Simulation summary

At the MACE-MPA-0 (machine-learned potential) level, trigonal ordered Ba0.5Sr0.5IrO3 (P3m1) (remark: doubtful: the cell and its end members may not have kept one structure) shows an E_mix (ref. BaIrO3 and SrIrO3, both P63mc) of 5.360 meV/atom.